Simulation summary

1. UGeAs in P4/nmm: r²SCAN theoretical density 9.80 g cm⁻³, E_coh per atom 4.73 eV/atom, density of states at the Fermi level 0.851 per eV per atom
2. Ce2Ru5Ge4 in Fmmm, no. 69: r²SCAN theoretical density 8.88 g cm⁻³, energy above the convex hull of competing phases 138 meV per atom, E_coh per atom 5.51 eV/atom, density of states at the Fermi level 0.72 per eV per atom
3. Cs2TaOF5 in I4mm: r2SCAN+rVV10 theoretical density 4.97 g cm⁻³, energy above the convex hull of competing phases 31 meV per atom, E_coh per atom 5.26 eV/atom
4. Sm3Fe4ThO12 in R3, no. 146: HSE06 theoretical density 7.63 g cm⁻³, energy above the convex hull of competing phases 82 meV per atom
5. Ca2CrRuO6 in P2_1/c, no. 14: r2SCAN+rVV10 theoretical density 5.02 g cm⁻³, energy above the convex hull of competing phases -55 meV per atom, E_coh per atom 5.69 eV/atom
6. Ba3SrTi2Re2O12 in I-42d: r²SCAN theoretical density 7.53 g cm⁻³, E_coh per atom 6.20 eV/atom
7. CaSnSe2 in R-3m: r²SCAN theoretical density 4.84 g cm⁻³, E_coh per atom 3.92 eV/atom
8. HoCrWO6 in Pna2_1, no. 33: r2SCAN+U theoretical density 8.08 g cm⁻³, energy above the convex hull of competing phases -20 meV per atom
9. Nb2V2C3 in R-3m, no. 166: r²SCAN theoretical density 6.86 g cm⁻³, energy above the convex hull of competing phases 73 meV per atom, E_coh per atom 7.02 eV/atom, density of states at the Fermi level 0.37 per eV per atom
10. Sc4PtGa12 in Im-3m: r²SCAN theoretical density 6.95 g cm⁻³, energy above the convex hull of competing phases 14 meV per atom, E_coh per atom 3.87 eV/atom, density of states at the Fermi level 0.20 per eV per atom
11. KSnSb in P6_3mc, no. 186: r²SCAN theoretical density 4.20 g cm⁻³, energy above the convex hull of competing phases -42 meV per atom
12. chromium disilicide (CrSi2) in I4/mmm, no. 139: r²SCAN theoretical density 5.16 g cm⁻³, energy above the convex hull of competing phases -123 meV per atom, E_coh per atom 4.54 eV/atom, density of states at the Fermi level 0.05 per eV per atom [lab value: CrSi2 (P6222): density 4.93 g/cm³ (298 K, experimental, not X-ray density)]